Relaxed structures from a DFT study of Zr(CH3C(CH2)CH3)Cp2Cl adsorbed on Al-terminated D023-ZrAl3(110)

They can include metastable forms and reference structures, such as a clean host or a free molecule. Learned potentials proposed many of the starting structures, and made any amorphous part.

A slab (Al110C14ClH18Zr31), relaxed in rev-vdW-DF2 with the first 80 atoms held:
174
Lattice="16.5987 0 0 -7.5872 14.7631 0 0 0 30" pbc="T T F"
Al 8.299 0 6
Al 15.389 0.738 6
Al 5.881 1.476 6
Al 12.971 2.215 6
Al 3.462 2.953 6
Al 10.552 3.691 6
Al 1.044 4.429 6
Al 8.134 5.167 6
Al -1.375 5.905 6
Al 5.715 6.643 6
Al -3.794 7.382 6
Al 3.296 8.12 6
Al 10.386 8.858 6
Al 0.878 9.596 6
Al 7.968 10.334 6
Al -1.541 11.072 6
Al 5.549 11.81 6
Al -3.959 12.549 6
Al 3.131 13.287 6
Al -6.378 14.025 6
Al 3.546 0.37 7.417
Zr 10.692 1.2 7.417
Zr 1.07 1.753 7.417
Al 8.216 2.583 7.417
Al -1.292 3.323 7.417
Zr 5.854 4.153 7.417
Zr 12.831 4.705 7.417
Al 3.379 5.535 7.417
Al 10.47 6.275 7.417
Zr 1.017 7.105 7.417
Zr 7.994 7.658 7.417
Al -1.458 8.488 7.417
Al 5.633 9.228 7.417
Zr -3.82 10.058 7.417
Zr 3.157 10.611 7.417
Al 10.303 11.441 7.417
Al 0.796 12.181 7.417
Zr 7.942 13.011 7.417
Zr -1.68 13.563 7.417
Al 5.466 14.393 7.417
Al 8.299 0 8.834
Al 15.389 0.738 8.834
Al 5.881 1.476 8.834
Al 12.971 2.215 8.834
Al 3.462 2.953 8.834
Al 10.552 3.691 8.834
Al 1.044 4.429 8.834
Al 8.134 5.167 8.834
Al -1.375 5.905 8.834
Al 5.715 6.643 8.834
Al -3.794 7.382 8.834
Al 3.296 8.12 8.834
Al 10.386 8.858 8.834
Al 0.878 9.596 8.834
Al 7.968 10.334 8.834
Al -1.541 11.072 8.834
Al 5.549 11.81 8.834
Al -3.959 12.549 8.834
Al 3.131 13.287 8.834
Al -6.378 14.025 8.834
Zr 3.488 0.276 10.25
Al 10.634 1.106 10.25
Al 1.127 1.846 10.25
Zr 8.273 2.676 10.25
Zr -1.349 3.229 10.25
Al 5.797 4.059 10.25
Al 12.889 4.799 10.25
Zr 3.436 5.629 10.25
Zr 10.413 6.182 10.25
Al 0.96 7.012 10.25
Al 8.051 7.752 10.25
Zr -1.401 8.582 10.25
Zr 5.576 9.134 10.25
Al -3.877 9.964 10.25
Al 3.214 10.704 10.25
Zr 10.36 11.534 10.25
Zr 0.738 12.087 10.25
Al 7.885 12.917 10.25
Al -1.623 13.657 10.25
Zr 5.523 14.487 10.25
Al 8.3 0.003 11.582
Al 5.88 1.482 11.585
Al 3.461 2.952 11.585
Al 1.044 4.429 11.582
Al -1.376 5.902 11.582
Al 12.804 7.379 11.575
Al 10.381 8.856 11.579
Al 7.967 10.336 11.588
Al 5.549 11.81 11.582
Al 3.132 13.289 11.582
Al 15.373 0.747 11.719
Al 12.982 2.206 11.719
Al 10.531 3.702 11.723
Al 8.147 5.158 11.724
Al 5.7 6.652 11.723
Al 3.317 8.107 11.722
Al 0.873 9.599 11.708
Al -1.516 11.06 11.711
Al -3.952 12.544 11.664
Al -6.359 14.013 11.73
Zr 1.062 1.762 13.045
Zr 12.831 4.717 13.049
Zr 1.012 7.088 13.05
Zr -3.819 10.043 13.041
Zr 3.171 10.623 13.049
Zr 7.93 13.011 13.049
Zr -1.669 13.573 13.041
Zr 10.678 1.192 13.052
Zr 5.844 4.14 13.057
Zr 8 7.672 13.055
Al 3.46 0.258 13.384
Al 8.255 2.653 13.408
Al -1.349 3.247 13.397
Al 3.422 5.606 13.412
Al 10.421 6.202 13.408
Al 5.591 9.157 13.41
Al 10.368 11.569 13.385
Al 0.734 12.083 13.438
Al 5.506 14.476 13.399
Al -1.397 8.588 13.457
Al 5.865 1.466 14.233
Al 3.452 2.934 14.232
Al 1.038 4.414 14.229
Al -1.379 5.905 14.228
Al -3.788 7.381 14.214
Al 10.386 8.872 14.217
Al 7.982 10.351 14.236
Al 5.56 11.82 14.229
Al 3.127 13.288 14.23
Al 0.708 14.753 14.231
Al 15.363 0.754 14.537
Al 12.972 2.212 14.547
Al 0.906 9.582 14.515
Al -3.906 12.519 14.454
Al 10.533 3.699 14.557
Al 8.147 5.157 14.558
Al 5.7 6.653 14.554
Al 3.315 8.109 14.553
Al -1.549 11.082 14.626
Al -6.403 14.044 14.738
H -4.755 11.92 16.388
H -3.721 13.424 16.636
H -4.011 9.3 16.706
C -5.893 13.776 16.751
H 2.83 0.89 16.874
C -4.662 12.891 16.942
H 9.198 12.185 16.986
H 1.083 1.085 17.077
Cl -1.406 11.312 17.13
C 1.931 0.42 17.31
H 8.599 13.811 17.327
C 9.48 13.155 17.428
H 10.368 10.505 17.643
C -4.214 9.547 17.749
C 11.224 10.199 18.237
H 2.043 0.414 18.41
H 4.5 0.258 18.481
H 9.663 13 18.512
Zr -3.436 11.8 18.568
H -2.376 8.82 18.801
C -3.352 9.298 18.852
H -0.829 13.624 18.885
C -2.949 14.231 19.213
C -1.76 13.501 19.431
C -5.215 10.391 19.633
C -3.969 9.815 20.014
C -3.94 13.74 20.107
H -4.963 14.098 20.191
H 10.666 10.87 20.296
C -2.007 12.545 20.456
H -1.287 11.833 20.853
C -3.35 12.715 20.889
H -3.561 9.779 21.021
H -3.842 12.161 21.683

A slab (Al110C14ClH18Zr31), relaxed in rev-vdW-DF2 with the first 80 atoms held:
174
Lattice="16.5987 0 0 -7.5872 14.7631 0 0 0 30" pbc="T T F"
Al 8.299 0 6
Al 15.389 0.738 6
Al 5.881 1.476 6
Al 12.971 2.215 6
Al 3.462 2.953 6
Al 10.552 3.691 6
Al 1.044 4.429 6
Al 8.134 5.167 6
Al -1.375 5.905 6
Al 5.715 6.643 6
Al -3.794 7.382 6
Al 3.296 8.12 6
Al 10.386 8.858 6
Al 0.878 9.596 6
Al 7.968 10.334 6
Al -1.541 11.072 6
Al 5.549 11.81 6
Al -3.959 12.549 6
Al 3.131 13.287 6
Al -6.378 14.025 6
Al 3.546 0.37 7.417
Zr 10.692 1.2 7.417
Zr 1.07 1.753 7.417
Al 8.216 2.583 7.417
Al -1.292 3.323 7.417
Zr 5.854 4.153 7.417
Zr 12.831 4.705 7.417
Al 3.379 5.535 7.417
Al 10.47 6.275 7.417
Zr 1.017 7.105 7.417
Zr 7.994 7.658 7.417
Al -1.458 8.488 7.417
Al 5.633 9.228 7.417
Zr -3.82 10.058 7.417
Zr 3.157 10.611 7.417
Al 10.303 11.441 7.417
Al 0.796 12.181 7.417
Zr 7.942 13.011 7.417
Zr -1.68 13.563 7.417
Al 5.466 14.393 7.417
Al 8.299 0 8.834
Al 15.389 0.738 8.834
Al 5.881 1.476 8.834
Al 12.971 2.215 8.834
Al 3.462 2.953 8.834
Al 10.552 3.691 8.834
Al 1.044 4.429 8.834
Al 8.134 5.167 8.834
Al -1.375 5.905 8.834
Al 5.715 6.643 8.834
Al -3.794 7.382 8.834
Al 3.296 8.12 8.834
Al 10.386 8.858 8.834
Al 0.878 9.596 8.834
Al 7.968 10.334 8.834
Al -1.541 11.072 8.834
Al 5.549 11.81 8.834
Al -3.959 12.549 8.834
Al 3.131 13.287 8.834
Al -6.378 14.025 8.834
Zr 3.488 0.276 10.25
Al 10.634 1.106 10.25
Al 1.127 1.846 10.25
Zr 8.273 2.676 10.25
Zr -1.349 3.229 10.25
Al 5.797 4.059 10.25
Al 12.889 4.799 10.25
Zr 3.436 5.629 10.25
Zr 10.413 6.182 10.25
Al 0.96 7.012 10.25
Al 8.051 7.752 10.25
Zr -1.401 8.582 10.25
Zr 5.576 9.134 10.25
Al -3.877 9.964 10.25
Al 3.214 10.704 10.25
Zr 10.36 11.534 10.25
Zr 0.738 12.087 10.25
Al 7.885 12.917 10.25
Al -1.623 13.657 10.25
Zr 5.523 14.487 10.25
Al 8.299 0.001 11.582
Al 5.881 1.476 11.583
Al 3.465 2.952 11.582
Al 1.045 4.428 11.585
Al -1.373 5.906 11.583
Al -3.794 7.382 11.581
Al 10.387 8.857 11.583
Al 7.969 10.332 11.58
Al 5.551 11.81 11.58
Al 3.13 13.285 11.583
Al 15.377 0.746 11.716
Al 12.976 2.212 11.696
Al 10.532 3.702 11.707
Al 8.145 5.16 11.72
Al 5.696 6.655 11.722
Al 3.311 8.11 11.723
Al 0.863 9.604 11.723
Al -1.521 11.06 11.722
Al -3.97 12.555 11.72
Al -6.36 14.016 11.705
Zr 10.685 1.2 13.047
Zr 1.082 1.75 13.048
Zr 5.84 4.143 13.05
Zr 12.826 4.711 13.045
Zr 7.996 7.674 13.049
Zr -3.819 10.038 13.05
Zr 7.95 12.997 13.035
Zr -1.662 13.571 13.05
Zr 1.009 7.089 13.056
Zr 3.167 10.623 13.055
Al 3.516 0.292 13.384
Al 8.251 2.66 13.389
Al 3.419 5.606 13.414
Al 10.415 6.209 13.389
Al -1.411 8.555 13.415
Al 5.587 9.156 13.413
Al 10.361 11.507 13.39
Al 0.756 12.106 13.414
Al -1.389 3.152 13.483
Al 5.571 14.552 13.459
Al 8.311 0.006 14.231
Al 5.883 1.476 14.234
Al 3.452 2.944 14.23
Al 1.021 4.407 14.23
Al -1.38 5.877 14.226
Al 12.803 7.367 14.23
Al 10.388 8.857 14.234
Al 7.972 10.345 14.226
Al 5.561 11.835 14.216
Al 3.152 13.298 14.223
Al 10.495 3.726 14.514
Al 8.129 5.17 14.543
Al -3.952 12.545 14.542
Al -6.313 13.993 14.506
Al 5.701 6.651 14.554
Al 3.309 8.111 14.555
Al 0.867 9.602 14.556
Al -1.525 11.062 14.554
Al 15.522 0.65 14.726
Al 12.851 2.293 14.67
H 14.069 0.333 16.596
C 15.107 0.7 16.765
H 15.125 1.802 16.889
H 9.18 13.012 16.914
Cl 12.598 2.541 17.045
H 5.426 13.061 17.114
H 1.292 0.29 17.222
H 7.487 12.733 17.315
H 11.058 0.1 17.381
C 8.395 13.237 17.669
C 8.257 14.74 17.838
C 5.137 13.539 18.048
C 0.63 0.558 18.076
H 0.65 1.655 18.145
C 4.089 14.474 18.189
H 8.719 12.758 18.608
H -0.715 3.421 18.705
Zr 13.845 0.956 18.818
H 1.104 0.137 18.977
H 13.35 4.102 19.283
C 5.72 13.319 19.329
C -1.343 2.946 19.456
C 11.606 0.094 19.552
H 6.525 12.627 19.558
C 13.924 3.322 19.775
H 10.896 0.798 19.979
C 15.63 1.878 20.323
C 5.013 14.123 20.261
H 0.001 1.4 20.376
C 13.46 2.477 20.807
C 14.518 1.585 21.149
H 12.474 2.508 21.263
H 5.178 14.148 21.333
H 14.496 0.831 21.93

A slab (Al110C14ClH18Zr31), relaxed in rev-vdW-DF2 with the first 80 atoms held:
174
Lattice="16.5987 0 0 -7.5872 14.7631 0 0 0 30" pbc="T T F"
Al 8.299 0 6
Al 15.389 0.738 6
Al 5.881 1.476 6
Al 12.971 2.215 6
Al 3.462 2.953 6
Al 10.552 3.691 6
Al 1.044 4.429 6
Al 8.134 5.167 6
Al -1.375 5.905 6
Al 5.715 6.643 6
Al -3.794 7.382 6
Al 3.296 8.12 6
Al 10.386 8.858 6
Al 0.878 9.596 6
Al 7.968 10.334 6
Al -1.541 11.072 6
Al 5.549 11.81 6
Al -3.959 12.549 6
Al 3.131 13.287 6
Al -6.378 14.025 6
Al 3.546 0.37 7.417
Zr 10.692 1.2 7.417
Zr 1.07 1.753 7.417
Al 8.216 2.583 7.417
Al -1.292 3.323 7.417
Zr 5.854 4.153 7.417
Zr 12.831 4.705 7.417
Al 3.379 5.535 7.417
Al 10.47 6.275 7.417
Zr 1.017 7.105 7.417
Zr 7.994 7.658 7.417
Al -1.458 8.488 7.417
Al 5.633 9.228 7.417
Zr -3.82 10.058 7.417
Zr 3.157 10.611 7.417
Al 10.303 11.441 7.417
Al 0.796 12.181 7.417
Zr 7.942 13.011 7.417
Zr -1.68 13.563 7.417
Al 5.466 14.393 7.417
Al 8.299 0 8.834
Al 15.389 0.738 8.834
Al 5.881 1.476 8.834
Al 12.971 2.215 8.834
Al 3.462 2.953 8.834
Al 10.552 3.691 8.834
Al 1.044 4.429 8.834
Al 8.134 5.167 8.834
Al -1.375 5.905 8.834
Al 5.715 6.643 8.834
Al -3.794 7.382 8.834
Al 3.296 8.12 8.834
Al 10.386 8.858 8.834
Al 0.878 9.596 8.834
Al 7.968 10.334 8.834
Al -1.541 11.072 8.834
Al 5.549 11.81 8.834
Al -3.959 12.549 8.834
Al 3.131 13.287 8.834
Al -6.378 14.025 8.834
Zr 3.488 0.276 10.25
Al 10.634 1.106 10.25
Al 1.127 1.846 10.25
Zr 8.273 2.676 10.25
Zr -1.349 3.229 10.25
Al 5.797 4.059 10.25
Al 12.889 4.799 10.25
Zr 3.436 5.629 10.25
Zr 10.413 6.182 10.25
Al 0.96 7.012 10.25
Al 8.051 7.752 10.25
Zr -1.401 8.582 10.25
Zr 5.576 9.134 10.25
Al -3.877 9.964 10.25
Al 3.214 10.704 10.25
Zr 10.36 11.534 10.25
Zr 0.738 12.087 10.25
Al 7.885 12.917 10.25
Al -1.623 13.657 10.25
Zr 5.523 14.487 10.25
Al 8.303 0.003 11.587
Al 5.879 1.477 11.583
Al 3.463 2.958 11.581
Al 1.043 4.43 11.582
Al -1.373 5.903 11.584
Al 12.805 7.376 11.579
Al 10.385 8.859 11.582
Al 7.965 10.331 11.581
Al 5.549 11.811 11.581
Al 3.132 13.287 11.586
Al 15.367 0.752 11.722
Al 12.984 2.205 11.722
Al 10.536 3.699 11.723
Al 8.152 5.155 11.723
Al 5.702 6.651 11.723
Al 3.315 8.106 11.723
Al 0.866 9.603 11.708
Al -1.545 11.076 11.67
Al -3.991 12.568 11.736
Al -6.378 14.025 11.702
Zr 1.075 1.772 13.046
Zr -3.822 10.051 13.029
Zr 3.168 10.612 13.047
Zr 7.927 12.996 13.046
Zr -1.678 13.567 13.037
Zr 10.685 1.187 13.056
Zr 5.851 4.137 13.054
Zr 12.838 4.715 13.053
Zr 1.019 7.099 13.062
Zr 8.007 7.667 13.054
Al 8.26 2.651 13.412
Al -1.338 3.248 13.404
Al 3.429 5.608 13.405
Al 10.425 6.199 13.412
Al -1.388 8.585 13.43
Al 5.593 9.148 13.405
Al 0.749 12.081 13.405
Al 5.509 14.466 13.405
Al 3.478 0.237 13.462
Al 10.391 11.559 13.455
Al 5.871 1.456 14.23
Al 3.466 2.94 14.225
Al 1.044 4.435 14.233
Al -1.375 5.912 14.229
Al -3.789 7.396 14.217
Al 10.399 8.874 14.227
Al 7.981 10.336 14.225
Al 5.543 11.805 14.231
Al 3.122 13.276 14.236
Al 0.701 14.745 14.233
Al -1.552 11.086 14.43
Al 3.319 8.107 14.547
Al -6.423 14.051 14.509
Al 15.368 0.749 14.555
Al 12.984 2.205 14.555
Al 10.538 3.697 14.557
Al 8.149 5.156 14.556
Al 5.71 6.647 14.553
Al 0.902 9.605 14.623
Al -3.929 12.527 14.799
H -2.503 10.587 16.536
H -1.86 8.055 16.625
H -5.147 10.659 16.928
H -1.576 12.123 16.863
C -3.739 12.348 16.883
Cl 0.933 10.107 17.056
C -2.496 11.535 17.143
H -2.75 14.296 17.094
H -5.891 12.238 17.227
H -4.518 14.36 17.215
C -4.986 11.636 17.414
C -3.633 13.756 17.476
C -1.924 8.24 17.698
H -3.963 9.128 17.938
H 0.061 7.514 18.431
C -3.025 8.814 18.385
H -4.914 11.467 18.508
Zr -1.116 10.47 18.565
H -3.571 13.732 18.581
H -0.921 13.718 18.595
C -0.91 7.95 18.652
H 1.419 12.416 18.823
C -0.707 12.908 19.287
C 0.524 12.226 19.408
C -2.676 8.919 19.755
C -1.37 8.37 19.92
C -1.628 12.33 20.201
H -2.66 12.635 20.348
C 0.375 11.215 20.399
H -3.309 9.321 20.543
H 1.148 10.524 20.73
H -0.822 8.289 20.855
C -0.951 11.3 20.905
H -1.373 10.69 21.698

A slab (Al110C14ClH18Zr31), relaxed in rev-vdW-DF2 with the first 80 atoms held:
174
Lattice="16.5987 0 0 -7.5872 14.7631 0 0 0 30" pbc="T T F"
Al 8.299 0 6
Al 15.389 0.738 6
Al 5.881 1.476 6
Al 12.971 2.215 6
Al 3.462 2.953 6
Al 10.552 3.691 6
Al 1.044 4.429 6
Al 8.134 5.167 6
Al -1.375 5.905 6
Al 5.715 6.643 6
Al -3.794 7.382 6
Al 3.296 8.12 6
Al 10.386 8.858 6
Al 0.878 9.596 6
Al 7.968 10.334 6
Al -1.541 11.072 6
Al 5.549 11.81 6
Al -3.959 12.549 6
Al 3.131 13.287 6
Al -6.378 14.025 6
Al 3.546 0.37 7.417
Zr 10.692 1.2 7.417
Zr 1.07 1.753 7.417
Al 8.216 2.583 7.417
Al -1.292 3.323 7.417
Zr 5.854 4.153 7.417
Zr 12.831 4.705 7.417
Al 3.379 5.535 7.417
Al 10.47 6.275 7.417
Zr 1.017 7.105 7.417
Zr 7.994 7.658 7.417
Al -1.458 8.488 7.417
Al 5.633 9.228 7.417
Zr -3.82 10.058 7.417
Zr 3.157 10.611 7.417
Al 10.303 11.441 7.417
Al 0.796 12.181 7.417
Zr 7.942 13.011 7.417
Zr -1.68 13.563 7.417
Al 5.466 14.393 7.417
Al 8.299 0 8.834
Al 15.389 0.738 8.834
Al 5.881 1.476 8.834
Al 12.971 2.215 8.834
Al 3.462 2.953 8.834
Al 10.552 3.691 8.834
Al 1.044 4.429 8.834
Al 8.134 5.167 8.834
Al -1.375 5.905 8.834
Al 5.715 6.643 8.834
Al -3.794 7.382 8.834
Al 3.296 8.12 8.834
Al 10.386 8.858 8.834
Al 0.878 9.596 8.834
Al 7.968 10.334 8.834
Al -1.541 11.072 8.834
Al 5.549 11.81 8.834
Al -3.959 12.549 8.834
Al 3.131 13.287 8.834
Al -6.378 14.025 8.834
Zr 3.488 0.276 10.25
Al 10.634 1.106 10.25
Al 1.127 1.846 10.25
Zr 8.273 2.676 10.25
Zr -1.349 3.229 10.25
Al 5.797 4.059 10.25
Al 12.889 4.799 10.25
Zr 3.436 5.629 10.25
Zr 10.413 6.182 10.25
Al 0.96 7.012 10.25
Al 8.051 7.752 10.25
Zr -1.401 8.582 10.25
Zr 5.576 9.134 10.25
Al -3.877 9.964 10.25
Al 3.214 10.704 10.25
Zr 10.36 11.534 10.25
Zr 0.738 12.087 10.25
Al 7.885 12.917 10.25
Al -1.623 13.657 10.25
Zr 5.523 14.487 10.25
Al 5.88 1.475 11.588
Al 3.465 2.956 11.583
Al 1.043 4.429 11.578
Al -1.377 5.901 11.583
Al -3.791 7.384 11.587
Al 10.387 8.859 11.588
Al 7.966 10.33 11.583
Al 5.549 11.811 11.578
Al 3.134 13.29 11.583
Al 0.711 14.76 11.589
Al 15.363 0.754 11.72
Al 12.982 2.207 11.723
Al 10.535 3.701 11.724
Al 8.151 5.156 11.724
Al 5.703 6.65 11.722
Al 3.324 8.104 11.72
Al 0.882 9.594 11.691
Al -1.522 11.06 11.714
Al -3.973 12.558 11.697
Al -6.382 14.028 11.689
Zr 1.069 1.78 13.041
Zr 1.019 7.079 13.037
Zr -3.818 10.072 13.046
Zr 3.18 10.621 13.04
Zr 7.917 12.999 13.042
Zr 10.679 1.188 13.055
Zr 5.85 4.137 13.055
Zr 12.836 4.722 13.055
Zr 8.005 7.668 13.055
Zr -1.69 13.55 13.052
Al 3.476 0.267 13.42
Al 8.259 2.651 13.417
Al -1.342 3.255 13.406
Al 3.43 5.604 13.404
Al 10.427 6.205 13.417
Al -1.391 8.592 13.406
Al 5.594 9.15 13.405
Al 10.364 11.552 13.425
Al 0.733 12.07 13.425
Al 5.504 14.47 13.407
Al 5.87 1.45 14.235
Al 3.464 2.941 14.23
Al 1.044 4.431 14.231
Al -1.375 5.919 14.232
Al -3.784 7.408 14.231
Al 10.403 8.879 14.233
Al 7.979 10.338 14.23
Al 5.548 11.809 14.232
Al 3.119 13.281 14.23
Al 0.693 14.742 14.237
Al 0.934 9.559 14.487
Al -6.436 14.062 14.476
Al 15.365 0.754 14.55
Al 12.977 2.211 14.555
Al 10.538 3.699 14.556
Al 8.149 5.157 14.556
Al 5.707 6.648 14.554
Al 3.32 8.104 14.55
Al -3.978 12.567 14.623
Al -1.486 11.031 14.681
H -2.78 10.666 16.616
C -1.742 11.049 16.75
H -1.731 12.16 16.806
H -0.217 8.601 16.871
Cl -4.366 12.86 16.973
H 1.04 10.55 17.111
H -1.876 8.39 17.441
H -3.976 8.771 17.422
C -0.919 8.865 17.695
C -0.985 10.376 17.831
H 10.726 10.603 17.85
C 0.431 10.902 17.976
H 0.506 11.998 17.974
H -0.725 13.805 18.297
C -4.134 9.303 18.358
H -0.521 8.388 18.605
C -5.154 10.255 18.587
Zr -2.909 11.493 18.825
H -3.203 14.71 18.77
H 0.927 10.516 18.881
C -1.368 13.487 19.115
C -2.668 13.985 19.377
C -3.391 9.147 19.565
H -2.57 8.457 19.73
C -5.038 10.718 19.92
C -1.044 12.542 20.133
H -0.102 12.018 20.25
H -5.683 11.452 20.398
C -3.959 10.016 20.531
C -3.17 13.335 20.528
C -2.158 12.451 21.003
H -4.144 13.502 20.981
H -3.65 10.099 21.568
H -2.209 11.842 21.901

A slab (Al110C14ClH18Zr31, net moment 0.6 μB), relaxed in rev-vdW-DF2 with the first 80 atoms held:
174
Lattice="16.5987 0 0 -7.5872 14.7631 0 0 0 30" pbc="T T F"
Al 8.299 0 6
Al 15.389 0.738 6
Al 5.881 1.476 6
Al 12.971 2.215 6
Al 3.462 2.953 6
Al 10.552 3.691 6
Al 1.044 4.429 6
Al 8.134 5.167 6
Al -1.375 5.905 6
Al 5.715 6.643 6
Al -3.794 7.382 6
Al 3.296 8.12 6
Al 10.386 8.858 6
Al 0.878 9.596 6
Al 7.968 10.334 6
Al -1.541 11.072 6
Al 5.549 11.81 6
Al -3.959 12.549 6
Al 3.131 13.287 6
Al -6.378 14.025 6
Al 3.546 0.37 7.417
Zr 10.692 1.2 7.417
Zr 1.07 1.753 7.417
Al 8.216 2.583 7.417
Al -1.292 3.323 7.417
Zr 5.854 4.153 7.417
Zr 12.831 4.705 7.417
Al 3.379 5.535 7.417
Al 10.47 6.275 7.417
Zr 1.017 7.105 7.417
Zr 7.994 7.658 7.417
Al -1.458 8.488 7.417
Al 5.633 9.228 7.417
Zr -3.82 10.058 7.417
Zr 3.157 10.611 7.417
Al 10.303 11.441 7.417
Al 0.796 12.181 7.417
Zr 7.942 13.011 7.417
Zr -1.68 13.563 7.417
Al 5.466 14.393 7.417
Al 8.299 0 8.834
Al 15.389 0.738 8.834
Al 5.881 1.476 8.834
Al 12.971 2.215 8.834
Al 3.462 2.953 8.834
Al 10.552 3.691 8.834
Al 1.044 4.429 8.834
Al 8.134 5.167 8.834
Al -1.375 5.905 8.834
Al 5.715 6.643 8.834
Al -3.794 7.382 8.834
Al 3.296 8.12 8.834
Al 10.386 8.858 8.834
Al 0.878 9.596 8.834
Al 7.968 10.334 8.834
Al -1.541 11.072 8.834
Al 5.549 11.81 8.834
Al -3.959 12.549 8.834
Al 3.131 13.287 8.834
Al -6.378 14.025 8.834
Zr 3.488 0.276 10.25
Al 10.634 1.106 10.25
Al 1.127 1.846 10.25
Zr 8.273 2.676 10.25
Zr -1.349 3.229 10.25
Al 5.797 4.059 10.25
Al 12.889 4.799 10.25
Zr 3.436 5.629 10.25
Zr 10.413 6.182 10.25
Al 0.96 7.012 10.25
Al 8.051 7.752 10.25
Zr -1.401 8.582 10.25
Zr 5.576 9.134 10.25
Al -3.877 9.964 10.25
Al 3.214 10.704 10.25
Zr 10.36 11.534 10.25
Zr 0.738 12.087 10.25
Al 7.885 12.917 10.25
Al -1.623 13.657 10.25
Zr 5.523 14.487 10.25
Al 8.299 0.003 11.583
Al 5.878 1.477 11.587
Al 3.462 2.95 11.583
Al 1.046 4.429 11.581
Al -1.376 5.901 11.581
Al 12.804 7.38 11.573
Al 10.383 8.861 11.58
Al 7.97 10.336 11.588
Al 5.551 11.809 11.581
Al 3.133 13.289 11.581
Al 15.37 0.748 11.72
Al 12.98 2.207 11.718
Al 10.531 3.701 11.722
Al 8.148 5.157 11.725
Al 5.701 6.651 11.725
Al 3.319 8.106 11.721
Al 0.877 9.596 11.703
Al -1.522 11.063 11.706
Al -3.971 12.556 11.71
Al -6.364 14.017 11.726
Zr 1.061 1.766 13.04
Zr 12.83 4.719 13.048
Zr 1.016 7.083 13.047
Zr -3.807 10.055 13.045
Zr 3.177 10.621 13.045
Zr 7.929 13.011 13.048
Zr -1.673 13.561 13.039
Zr 10.676 1.191 13.051
Zr 5.843 4.134 13.058
Zr 8.005 7.675 13.056
Al 3.458 0.24 13.363
Al 8.252 2.649 13.414
Al -1.351 3.25 13.393
Al 3.424 5.602 13.412
Al 10.421 6.203 13.415
Al 5.596 9.158 13.411
Al 10.386 11.58 13.378
Al 0.738 12.077 13.424
Al 5.503 14.476 13.395
Al -1.389 8.59 13.452
Al 5.863 1.449 14.235
Al 3.449 2.929 14.229
Al 1.037 4.413 14.227
Al -1.379 5.908 14.227
Al -3.788 7.388 14.204
Al 10.402 8.88 14.217
Al 7.988 10.354 14.237
Al 5.56 11.821 14.228
Al 3.125 13.286 14.228
Al 0.699 14.744 14.228
Al 15.349 0.763 14.541
Al 12.971 2.213 14.546
Al 0.92 9.576 14.502
Al 10.533 3.698 14.554
Al 8.144 5.157 14.556
Al 5.704 6.65 14.554
Al 3.32 8.106 14.551
Al -1.523 11.071 14.636
Al -3.875 12.5 14.651
Al -6.467 14.084 14.726
C -4.513 12.845 16.561
C -5.758 13.762 16.642
H 3.044 0.823 16.7
H -3.429 9.018 16.687
H -4.771 11.809 16.878
H 9.396 12.153 17.041
Cl -1.322 11.296 17.061
H -3.633 13.274 17.094
C 2.193 0.364 17.231
H 1.351 1.074 17.162
H 10.734 9.99 17.259
C 9.719 13.12 17.464
H 8.826 13.767 17.504
C -3.808 9.228 17.686
C 11.514 9.761 17.985
H 2.465 0.282 18.301
H -6.549 12.937 18.509
Zr -3.336 11.489 18.657
H -2.703 14.647 18.702
C -3.101 9.053 18.913
H -2.101 8.638 19.019
H -0.613 13.072 19.296
C 11.424 9.946 19.389
C -2.71 13.822 19.41
C -1.603 13.007 19.739
H 10.565 10.34 19.927
C -3.955 9.484 19.963
C -3.831 13.386 20.182
H -4.821 13.833 20.19
C -2.022 12.048 20.695
H -3.722 9.452 21.024
C -3.397 12.297 20.984
H -1.399 11.279 21.145
H -4.007 11.763 21.706
